First-principles data

alpha-Al2O3, vacancy-Ge pair (Vac(Al)–Ge(Al)), charge +1, spin 3/2, about C3 symmetry, nucleus: Al with 6 O at 1.82 to 2.00 Å, 1.93 Å from the atom with the most spin, mean of 3 alike
functional: PBEsol on HSE06 geometries
remark: a state with opposed spins is lower; the ground state is unsure; the isotropic part lacks core polarization
²⁷Al Fermi contact coupling A_iso: -6.57 MHz
b(²⁷Al) = (A∥ − A_iso)/2: 0.32 MHz